Calculated properties

crystal; space group; system; method; remark; surface energy [J/m²]
tetragonal PdMo(001) surface; P4/nmm, No. 129; -; DFT (PBEsol); -; 1.78
LaSc8Mg23; P4/mmm; (001) surface; r2SCAN meta-GGA; -; 0.98
tetragonal MgYLaO4(110) surface; I4mm, No. 107; -; r2SCAN meta-GGA; -; 1.31
InSb2Se6; P-31m; (0001) surface; r²SCAN+rVV10; -; 0.16
tetragonal Mo7TaGe16(001) surface; I4/mmm, No. 139; -; r2SCAN meta-GGA; -; 1.51
orthorhombic Pb3Pd5(012) surface; Pmma, No. 51; -; r2SCAN meta-GGA; -; 0.86
Ta2Co3Ga; P63/mmc; (20-21) surface; r2SCAN meta-GGA; -; 2.64
tetragonal Al2BeSiN4(110) surface; I-4, No. 82; -; r2SCAN meta-GGA; may be polar; 2.92